| Compound | Symmetry | Method | Remark | Result |
|---|---|---|---|---|
| GeHfS | P4/nmm | GGA-PBEsol | - | highest zone-centre vibration of the computed cell 315.2 cm⁻¹ |
| hafnium molybdate | P3̄m1 | rVV10 | doubtful: it relaxed to a cell whose proportions differ from the given one's by over 8% | highest zone-centre vibration of the computed cell 979.0 cm⁻¹ |
| ordered BiSI₀.₅Cl₀.₅ | Pm | r2SCAN+D3(BJ) | - | highest zone-centre vibration of the computed cell 255.3 cm⁻¹; energy of mixing from BiSCl and BiSI in the P3m1 structure 4.825 meV/atom |
| ZrRhBi | F-43m | r²SCAN | - | highest zone-centre vibration of the computed cell 198.3 cm⁻¹ |